| Crystal | Symmetry | Case | Method | Remark | Result |
|---|---|---|---|---|---|
| reaction MoO2Br2* + Si* → MoO2Br* + SiBr* on Mo(321) precovered with 5.4 Si per nm² | - | surface cell area 1.11 nm² | harmonic transition-state theory on RPBE//rev-vdW-DF2 | it may split as it lands; may be too fast, as any rise to the separated fragments isn't counted | lg(kf/s⁻¹) at 200 °C, site-normalised, unit coverages 6.4; lg(kf/s⁻¹) at 300 °C, site-normalised, unit coverages 7.5; lg(kf/s⁻¹) at 400 °C, site-normalised, unit coverages 8.3 |
| a-Si2N2O (1.7 NH2 nm⁻², 3.4 OH nm⁻², 3.4 NH nm⁻²) | - | etch step (*NH)2(*O)SiF + HF(g) → (*NH)2SiF2 + *OH (HF breaking the Si-O back bond, with a neighbouring group of the surface as the proton's relay), Si site with initial bond lengths Si–F 1.59 Å, Si–O 1.64 Å, Si–N 1.69 and 1.71 Å, 1.64 Å bond cleaved, 1.18 nm² cell | r2SCAN+rVV10 | its edge-sharing tetrahedra may be unusually reactive; one patch of a glass that a learned potential made; one site of one small amorphous model; the surface is metastable, as it has a lower form | r(Si–F) (newly formed bond, product) 1.59 Å; r(N–H) (newly formed bond, product) 1.02 Å; r(O–H) (newly formed bond, product) 0.97 Å |
| monoclinic gallia | - | lithium–vacancy complex (Li_Ga–v_O), 3 Ga around the O site (mean 1.91 Å) and 6 O around the Ga site (mean 2.00 Å), M = 1 μ_B for charge -1, 0 μ_B for charge -2, charge -2 in its metastable form | r2SCAN | one charge is never the lowest (negative U); the host also self-traps holes; such values missed their lab check | emission FWHM at 0 K for hole capture in charge state -2 0.49 eV |
| gas-phase ligand exchange MoO2(acac)2 + SiH3N(CH3)2 → MoO2(N(CH3)2)(acac) + SiH3OC(CH3)(CHC(CH3)(O)) | - | acac: acetylacetonate | ωB97X-D3(BJ) | - | Mo–O bond distance (reacting bond, first reactant) 2.00 Å; MBO of the reacting Mo–O bond in reactant 1 0.95; atomic charge of Mo in the first reactant from Hirshfeld population analysis 0.93 e; length of the reacting Si–N bond in the second reactant 1.72 Å; Mayer bond order (MBO) of the reactive Si–N bond in the second reactant 1.11; Hirshfeld charge of the silicon atom in the second reactant 0.34 e |
| a shorted capacitor of polar (Pca21) HfO2 (001) between Si-ended NiSi2(001) electrodes | - | 8 cation planes thick, fluorite-type NiSi2 strained to fit the film, abrupt single-domain model, polarization counted from cubic fluorite | RPBE on r2SCAN+rVV10 geometries | the same calculation in r2SCAN+rVV10 missed its lab check; the electrode is strained by up to 6.7%; an electrode reconstructed; includes any change in the interface's bonding | ΔΦB for electrons (P away from electrode − P toward electrode) 0.12 eV |
| the reaction Rh(MeCp)(chd)* → Rh(cyclo[C(CH2)CHCHCHCH])(chd)* + H* on Rh(211) precovered with 1.7 (MeCp) per nm² | - | 1.78 nm² cell, chd: 1,3-cyclohexadiene | optB88-vdW//rev-vdW-DF2 | the same calculation in rev-vdW-DF2 missed its lab check on clean surfaces' barriers; an adsorbed state may be short-lived; the layer has a lower arrangement that the search missed | Ea from the adsorbed reactant 0.73 eV |
| monoclinic hafnium dioxide | P2_1/c | lutetium–lithium complex (Lu_Hf–Li_i), most stable geometry for each charge state | DD-r2SCAN | not checked against measurements | defect relaxation volume in charge state +1 at EF = E_VBM 7.9 Å3; relaxation volume at charge +1, Fermi level at the bottom of the conduction band 9.2 Å3 |
| Si0.5Ge0.5(100) with OH and H coadsorbed at the Si and Ge sites, respectively, of every dimer, on alternate sides of the row | - | Cl atom (bonded to H and 3 F) of intact adsorbed ClF3, adsorbed at a surface density of 0.82 × 10¹⁴ per cm² | PBEsol ΔSCF on r2SCAN+rVV10 geometries | one random arrangement of the alloy; at best metastable, as a reacted form is lower; less sure, as electrons probably drifted into a level that the hole pulls down | Cl 2p3/2 BE (vs. E_vac of the adsorbate-free surface, one-point calibration to experiment) 206.19 eV |
| Ta(CH3O)(NH2)* + CH3OH* formation from Ta(CH3OH)(CH3O)(NH2)* on the (10-11) plane of ε-TaN with a terminating N layer | - | - | rev-vdW-DF2 | this method puts whole depositions too far uphill | reaction energy relative to isolated adsorbed species, without coadsorbate interactions -0.38 eV |
| single Ti atom adsorbed at the B step edge (triangular microfacet) of Ag(111) | - | - | transition-state theory on PBEsol with r2SCAN+rVV10's prefactor | the same calculation in r2SCAN+rVV10 missed its lab check on barriers; the adatom is metastable, as it's lower once it enters or rearranges the surface; the prefactor is assumed, and may be tenfold off; only a scale, as the barrier is under 3 kT | interlayer mass-transport rate per path, exchange mechanism, downward, at 25 °C 4e+11 s⁻¹; interlayer mass-transport rate per path, exchange mechanism, downward, at 100 °C 5.3e+11 s⁻¹; interlayer mass-transport rate per path, exchange mechanism, downward, at 250 °C 7.3e+11 s⁻¹; interlayer mass-transport rate per path, exchange mechanism, downward, at 400 °C 8.7e+11 s⁻¹ |
| a-InGaZnO (In:Ga:Zn = 4:1:1) | - | In atom (bonded to 5 O; to 6 O without the defect; 2.18 Å from the defect) at an O vacancy with one H 2.9 Å away (charge -1; as H on metal; the missing O was bonded to 3 In and 1 Zn; the metals nearest to the vacant site are In at 1.9 Å, In at 2.1 Å, Zn at 2.2 Å, In at 2.2 Å and In at 3.6 Å) | LAK on r2SCAN geometries | such values missed their lab check, which had only other elements; a learned potential made the glass; it may ionize in a larger cell; metals trap two of the electrons, and in HSE06 such forms are almost never as stable as charge +1 | quadrupole coupling constant C_Q of ¹¹⁵In 191 MHz |
| P42/mnm phase of SnO2 containing 1.1×10²¹ tellurium atoms per cm³ in place of 4.17% of its tin atoms | - | neutral dopants in a periodic supercell, undoped r2SCAN lattice parameters, without SOC | HSE06 on r2SCAN geometries | not checked against measurements | mean energy of the Te p level in the conduction band above the valence band edge 6.18 eV; bottom of the Te p level in the conduction band (above the valence band edge) 6.06 eV; upper edge of the Te p band in the conduction band, relative to the VBM 6.30 eV; occupation of the Te p-like state in the conduction band 0.0 %; share on Te of the Te p level in the conduction band 33 % |